DFT results

| Crystal | Space group | System | Theory | Remark | Result | experimental value |
|---|---|---|---|---|---|---|
| NbTi₂N₃ | Cmcm, #63 | - | PBEsol | - | volumetric mass density 6.558 g/cm3; mean nearest-neighbor separation 2.104 Å; a-axis lattice constant 4.274 Å; lattice parameter b 12.78 Å; unit-cell edge length c 4.276 Å | - |
| VZr₂N₃ | P3̄m1, #164 | - | PBE | doubtful | volumetric mass density 6.922 g/cm3; mean nearest-neighbor separation 2.204 Å; a-axis lattice constant 3.171 Å; unit-cell edge length c 7.585 Å; mean V-site bond distance (CN = 6) 2.151 Å | - |
| α-elemental tin | - | -0.75% biaxial strain in the (001) plane | r²SCAN | - | volumetric mass density 5.611 g/cm3; mean nearest-neighbor separation 2.837 Å; smallest first-neighbour distance of tin 2.837 Å; distance from tin to the furthest atom in its first coordination sphere 2.837 Å; strain along the (001) plane normal 0.709 % | unstrained Sn (α (grey tin), cubic, Fd-3m): density = 5769 kg/m³ |
| LiAgF2 | R-3m | - | PBEsol | - | volumetric mass density 5.413 g/cm3; mean nearest-neighbor separation 2.017 Å; a-axis lattice constant 2.952 Å; unit-cell edge length c 18.63 Å; shortest interatomic distance involving Ag 2.046 Å | - |
| Zr3TiSiAl3 | Pm | - | PBE | - | volumetric mass density 4.925 g/cm3; mean nearest-neighbor separation 2.837 Å; a-axis lattice constant 5.969 Å; lattice parameter b 2.972 Å; unit-cell edge length c 8.184 Å; conventional unit-cell parameter β 90.06 deg | - |
| Pb2SiGe3 | P3m1 | - | r²SCAN | - | volumetric mass density 6.529 g/cm3; mean nearest-neighbor separation 2.580 Å; a-axis lattice constant 4.267 Å; unit-cell edge length c 21.30 Å; mean Pb-site bond distance (CN = 4) 2.679 Å | - |
| Zn₂Sb | P4/nmm, #129 | - | PBEsol | - | volumetric mass density 7.497 g/cm3; mean nearest-neighbor separation 2.687 Å; a-axis lattice constant 4.001 Å; unit-cell edge length c 6.989 Å; average distance from the Zn site to its first coordination shell 2.842 Å | - |
| Mn₂Zr | Fd3̄m, #227 | - | r²SCAN | doubtful | volumetric mass density 7.414 g/cm3; mean nearest-neighbor separation 2.661 Å; a-axis lattice constant 7.116 Å; mean Mn-site bond distance (CN = 6) 2.516 Å | - |